{"compound": "Ir(111) with one fcc-bound O atom per four top-layer Ir atoms (2×2 periodicity)", "system": "surface Ir atom (bonded to O and 9 Ir, and to Zn of the adsorbate; 1.2 Å below the adsorbate-free surface's top heavy atom; one of 3 alike) beside reacted ZnMe2 (split into CH3Zn (on Ir) and CH3 (on Ir)), θ = 0.98 nm⁻²", "method": "r2SCAN ΔSCF on r2SCAN+rVV10 geometries", "remark": "its lab check passed, but had no case like this; other products may be lower", "core-level Ir 4f7/2 binding energy (from the Fermi level, calibrated to one measured line) [eV]": 60.64, "core-level Ir 4f7/2 binding-energy shift (relative to the substrate's own line) [eV]": -0.17, "initial-state part of the Ir 4f7/2 shift (relative to the substrate's own line) [eV]": -0.22, "final-state (screening) part of the Ir 4f7/2 shift (relative to the substrate's own line) [eV]": 0.05}